First-principles data

[r2SCAN+rVV10] atomic N on OCH3-functionalized α-cristobalite SiO2(101) (4.9 OCH3/nm²), surface coverage 0.61 /nm² (remark: at best metastable, as a reacted form is lower in r2SCAN+rVV10): deformation energy of the substrate = 0.01 eV, interaction energy of the strained adsorbate and surface in the distortion/interaction analysis = -0.10 eV, E_ads,nl (nonlocal dispersion part of the adsorption energy) = -0.08 eV, change in zero-point vibrational energy on adsorption = 0.01 eV
[r2SCAN+rVV10] C2H4/a-HfO2 (6.7 F nm⁻²), adsorbed as the whole molecule, 0.84 per square nanometre (remark: one small patch, and a learned potential made the glass; the surface is metastable, as it has a lower form): deformation energy of the substrate = 0.19 eV, ΔE_def of the adsorbate = 0.00 eV, interaction energy of the strained adsorbate and surface in the distortion/interaction analysis = -0.85 eV, E_ads,nl (nonlocal dispersion part of the adsorption energy) = -0.18 eV, change in zero-point vibrational energy on adsorption = 0.07 eV, largest harmonic wavenumber of the adsorbed species = 3240 cm⁻¹
[r2SCAN+rVV10] MoO2Cl2 adsorbed on bare Si(111), with adatoms and rest atoms (2×2), coverage 0.65 per nm², intact (remark: not fully relaxed; at best metastable, as a reacted form is lower in r2SCAN+rVV10): deformation energy of the substrate = 0.64 eV, ΔE_def of the adsorbate = 3.21 eV, interaction energy of the strained adsorbate and surface in the distortion/interaction analysis = -6.81 eV, E_ads,nl (nonlocal dispersion part of the adsorption energy) = -0.35 eV, change in zero-point vibrational energy on adsorption = 0.02 eV, largest harmonic wavenumber of the adsorbed species = 841 cm⁻¹
[r2SCAN+rVV10] WCl5 adsorbed on hydroxylated wurtzite ZnO(0001), with 5.6 bridging OH per nm², coverage 0.92 per nm², intact (remark: the slab has an unscreened polarization field; at best metastable, as a reacted form is lower in r2SCAN+rVV10; a bond of the surface opens): deformation energy of the substrate = 4.03 eV, ΔE_def of the adsorbate = 2.07 eV, interaction energy of the strained adsorbate and surface in the distortion/interaction analysis = -10.76 eV, E_ads,nl (nonlocal dispersion part of the adsorption energy) = -0.50 eV, change in zero-point vibrational energy on adsorption = 0.02 eV, largest harmonic wavenumber of the adsorbed species = 366 cm⁻¹